Compound & Symmetry & Case & Functional & Result \\
\hline
tetragonal In$_{7}$GaAs$_{8}$ & No. 119 & aluminum incorporated on the indium sublattice (site 3 of 3), on 1 of 14 sublattice sites & SevenNet-l3i5 (machine-learned potential) & energy of substitution -0.63 eV \\
trigonal TiTaW & No. 156 & (11-20)-oriented surface, t$_{film}$ = 9.0 Å & EAM (force field) & surface energy γ 1.90 J m-2 \\
tetragonal In$_{2}$Al$_{3}$PAs$_{4}$ & No. 119 & - & DFT (r2SCAN) & unit-cell parameter a 4.099 angstrom; c 29.07 angstrom \\
Cd2ZnSeTe2 & Cmc21 & - & PET-MAD-S 1.6+D3(BJ) (machine-learned potential) & softest optical mode frequency at q = 0 (negative if unstable) 32.75 cm^-1 \\